Computed values

[rev-vdW-DF2] decomposition of surface-bound CCN to surface-bound C2 and nitrogen adatom on Rh(111): C-N distance in the transition state (breaking bond) = 1.82 Å, magnitude of the transition state's imaginary frequency (rigid slab) = 496 cm-1, net Bader charge on the adsorbate in the transition state = -1.11 e, zero-point correction to the forward barrier = -0.10 eV
[DD-r²SCAN] cubic Sc2O3 (space group Ia-3), F on O's site, in its lowest form at each charge (remark: not checked against measurements): lowest principal value of the elastic dipole (positive if it expands the crystal) (charge -1, Fermi level at the valence band top) = 5.8 eV, middle principal value of the elastic dipole (positive if it expands the crystal) (charge -1, Fermi level at the valence band top) = 8.6 eV, highest principal value of the elastic dipole (positive if it expands the crystal) (charge -1, Fermi level at the valence band top) = 10.3 eV
[HSE06 ΔSCF on r²SCAN+rVV10 geometries] α-cristobalite SiO2(101) surface with 4.9 single silanol groups per nm², F atom (bonded to Zr; one of 4 alike) of intact adsorbed ZrF4, adsorbed at an areal density of 0.61/nm² (remark: its lab check passed, but had no case like this): core-level F 1s binding energy (from the vacuum level of the adsorbate-free surface, calibrated to one measured line) = 690.89 eV
[HSE06 on r²SCAN geometries] amorphous InGaZnO4 (cooled at 270 K/ps), O atom (bonded to 2 In, 1 Ga and 1 Zn at 1.94 to 2.36 Å), defect-free, quenched sample 5 (remark: such values missed their lab check; a learned potential made the glass): quadrupole coupling C_Q of ¹⁷O = 1.59 MHz
[ωB97M(2)//PBE0-D3(BJ)] gas-phase reaction RhCp(CO)2 + NH3 → Rh(NH2)(CO)2 + CpH (remark: not checked against measurements; the saddle lies below the separated products; the barrier from the reactants' complex may be much higher): activation enthalpy at 298 K (one step, from separated reactants) = 141.1 kJ/mol
[r2SCAN] hexagonal gallium nitride, Ge_Ga-Li_Ga complex, charge -1, Cs symmetry, local vibrational mode: the 8th highest of 8, in a phonon gap (remark: its lab check passed, but had no case like this): harmonic wavenumber = 419 cm-1, harmonic wavenumber (⁶Li in place of ⁷Li at the defect's Li) = 427 cm-1, harmonic wavenumber (¹⁵N in place of ¹⁴N at an N 2.02 Å from the defect's Li) = 415 cm-1
[r2SCAN] CsCl-type RhAl(110) / Si-terminated fluorite NiSi2(111) junction, listed from the bottom up, strained by up to 1.4%, each crystal's close-packed rows turned from the last one's by 9° (remark: an idealized interface): interlayer spacing (between the lower RhAl and the upper NiSi2) = 2.08 Å, shortest Al-Si distance (between the lower RhAl and the upper NiSi2) = 2.41 Å, shortest Al-Ni distance (between the lower RhAl and the upper NiSi2) = 2.77 Å, shortest Rh-Si distance (between the lower RhAl and the upper NiSi2) = 2.30 Å, shortest Rh-Ni distance (between the lower RhAl and the upper NiSi2) = 2.72 Å
[optB88-vdW//r²SCAN+rVV10] bare Ru(0001), tricarbonyl(2,3-dimethylbutadiene)ruthenium adsorbed on a full inhibitor layer of (dimethylamino)trimethylsilane (bound by SiMe3(NMe2) → SiC5H14N* + ½ H2; 1.9 per nm²), less one molecule per cell,, 1.57 nm² cell (remark: not checked against measurements): molecular adsorption energy (negative if bound) = -3.54 eV
[r²SCAN ΔSCF on r²SCAN+rVV10 geometries] clean C54 TiSi2(001) surface, Si atom (bonded to 3 C and Cl) of intact adsorbed SiMe3Cl, adsorbed at an areal density of 0.64/nm² (remark: its lab check passed, but had no case like this; the thin slab distorts; the surface is metastable, as it has a lower form; at best metastable, as a reacted form is lower): core-level Si 2p3/2 binding energy (from the Fermi level, calibrated to one measured line) = 102.16 eV, core-level Si 2p3/2 binding-energy shift (relative to the substrate's own line) = 3.19 eV, initial-state part of the Si 2p3/2 shift (relative to the substrate's own line) = 1.74 eV, final-state (screening) part of the Si 2p3/2 shift (relative to the substrate's own line) = 1.45 eV
[optB88-vdW//rev-vdW-DF2] CH2NH(a) → CHNH(a) + H(a) on the Si-terminated (112) face of the tetragonal polymorph of MoSi2 (remark: the same calculation in rev-vdW-DF2 missed its lab check): activation barrier from the adsorbed reactant = 1.16 eV, energy of the transition state relative to the gas-phase reactant = -0.60 eV
[HSE06-D3(BJ)//r²SCAN+rVV10] (001)-oriented CuCl2 surface, reaction Cu* + TMEDA(g) → Cu(TMEDA)* (TMEDA = tetramethylethylenediamine) at a top Cu atom (originally bonded to 4 Cl), surface unit cell of 1.67 nm² (remark: not checked against measurements; a lower magnetic state may exist; a state may be metastable; its electronic state is in doubt): reaction energy of the ligand's uptake = -0.68 eV
[HSE06 on r²SCAN+rVV10 geometries] Ca-substituted perovskite SrTiO3 (2 Ca on Sr sites per 8 formula units), one SQS supercell, lattice and ions fully relaxed (remark: not checked against measurements; the perovskite cell's tilts and polarity may come from its cation order): energy relative to 0.75 perovskite SrTiO3 + 0.25 perovskite CaTiO3 = 49.8 meV per formula unit